ReTc₅Sn₂As₁₂ (space group Cmc2₁, No. 36) by r2SCAN+rVV10 → magnetic moment 0.00 Bohr magnetons per atom
zinc-blende AlP (space group F-43m) by r2SCAN+rVV10 → magnetic moment 0.00 Bohr magnetons per atom